Calculations on ordered Sn0.75Ge0.25O2 (Cmmm) with rigid-ion Morse (force field) yield an energy relative to the Immm ordering of -8.211 meV per atom. With DFT-PBEsol, we obtain for ZrTa2C3 (C2/m) (C2/m order) (remark: doubtful: it includes the strain energy of another functional's geometry) an energy relative to the Immm ordering of -9.750 meV per atom.